Simulation summary

We ran DFT (r2SCAN) on CdHg2Zn3Te6 in Pmm2 and found that its lattice constant a is 4.469 Å, its lattice constant b is 4.473 Å, its lattice constant c is 19.12 Å, its density is 6.408 g/cm³, its mean distance to the nearest neighbour is 2.719 Å and its mean distance from Te to its 4 nearest neighbours is 2.748 Å.

We ran DFT (r2SCAN) on ordered Hg$_{0.2}$Zn$_{0.8}$S$_{0.6}$Se$_{0.4}$ in No. 44 and found that its lattice constant a is 3.950 Å, its lattice constant b is 3.951 Å and its lattice constant c is 28.20 Å.

We ran DFT (r2SCAN) on a La atom occupying a Ba lattice site in BaPtZn intermetallic in No. 194 (substitution level 1/8) and found that its lattice constant a is 4.434 Å, its lattice constant c is 9.024 Å, its mean distance from the doped site to its 12 nearest neighbours is 3.327 Å and its change in volume per atom is -1.813 %.

When a vanadium atom occupying a Cd lattice site in wurtzite-stannite Cu$_2$CdSiS$_4$ (substitution level 1/4) is calculated with DFT (r2SCAN), the lattice constant a is 7.671 Å, the lattice constant b is 6.386 Å, the lattice constant c is 6.180 Å, the mean distance from the doped site to its 4 nearest neighbours is 2.447 Å and the change in volume per atom is -0.989 %.

We ran DFT (r2SCAN) on ordered Hf$_{1.5}$Zr$_{0.5}$N in No. 12 and found that its lattice constant a is 11.81 Å, its lattice constant b is 3.243 Å and its lattice constant c is 11.22 Å.

We ran DFT (r2SCAN) on Sc2AsSe in R-3m and found that its lattice constant a is 3.862 Å, its lattice constant c is 19.05 Å, its density is 4.935 g/cm³, its mean distance to the nearest neighbour is 2.712 Å and its mean distance from As to its 6 nearest neighbours is 2.685 Å.

We ran hybrid DFT (HSE06) on La3TaO7 in P-1 and found that its lattice constant a is 6.656 Å, its lattice constant b is 6.731 Å and its lattice constant c is 7.848 Å.

When Pb substituting for Al in Sr3Al2As4 in C2/c (1 in 8) is calculated with hybrid DFT (HSE06), the lattice constant a is 13.61 Å, the lattice constant b is 10.59 Å, the lattice constant c is 6.903 Å, the mean distance from the doped site to its 4 nearest neighbours is 2.775 Å and the change in volume per atom is 2.313 %.

When the palladium tin telluride Pd$_6$SnTe$_2$ in No. 107 is calculated with DFT (r2SCAN), the lattice constant a is 4.056 Å, the lattice constant c is 20.78 Å, the density is 9.837 g/cm³, the mean distance to the nearest neighbour is 2.704 Å and the shortest distance between two atoms is 2.618 Å. In experiments on Pd6SnTe2 (kojonenite, I4/mmm), the density is 10.07 g/cm³ (calculated from X-ray cell).

We ran DFT (r2SCAN) on Ta substituting for V in Ti5VN3 in Cmmm (1 in 4) and found that its lattice constant a is 6.978 Å, its lattice constant b is 20.73 Å, its lattice constant c is 3.008 Å, its mean distance from the doped site to its 3 nearest neighbours is 2.108 Å and its change in volume per atom is 1.087 %.

When a Sb atom occupying a Te lattice site (4-fold site) in dithallium tritelluride in No. 12 (substitution level 1/18) is calculated with DFT (PBEsol), the lattice constant a is 10.21 Å, the lattice constant b is 8.220 Å, the lattice constant c is 4.227 Å, the mean distance from the doped site to its 4 nearest neighbours is 3.055 Å and the change in volume per atom is -0.659 %.

When a Sb atom occupying a S lattice site in TaSnS$_2$Se$_2$ in No. 164 (substitution level 1/8) is calculated with r²SCAN+D3(BJ), the lattice constant a is 3.594 Å, the lattice constant c is 12.34 Å, the mean distance from the doped site to its 3 nearest neighbours is 2.842 Å and the change in volume per atom is 2.545 %.